Within revTPSS, monoclinic PtNi₃ in P2/m, monoclinic (under 12 GPa pressure) is found to have a density of states within about 0.2 eV of the Fermi level of 1.229 states/eV per atom, a mean Fermi velocity of 3.025 10⁵ m/s, a spin polarisation near the Fermi level of -50.53 % and a largest spin moment on one atom of 0.677 μB.

Within rSCAN, hexagonal BaPt₅ in P6/mmm, hexagonal is found to have a density of states within about 0.2 eV of the Fermi level of 0.539 states/eV per atom.